Formula	Symmetry	Case	Theory	Result
Ti2CN	P4/mmm	neutral C monovacancy, 32-atom cell	DFT-PBE	density of electronic states g(E) within roughly 0.4 eV on either side of the Fermi level 0.331 states/eV per atom
NbWO4	-	thin film exposing the (100) face, about 10 Å thick ({110} on the underlying tetragonal axes)	DFT-PBEsol	work function Φ 4.6 eV